First-principles data

RPBE predicts that the interstitially O-doped (011) twin boundary of C54-TiSi2 (0.88 solutes/nm², a < b < c setting) (remark: not checked against measurements) has a segregation energy from the same sort of site in bulk TiSi2 (negative if bound) (most stable site) of -0.72 eV.